DFT-PBEsol gives a neutral phosphorus monovacancy (V$_\text{P}$) (next to 4 Ga) in Ga$_{5}$AlP$_{2}$As$_{4}$ (#146) (supercell size: 24 atoms, reference: pure elements) a defect formation enthalpy ΔH$_{f}$ of 3.31 eV.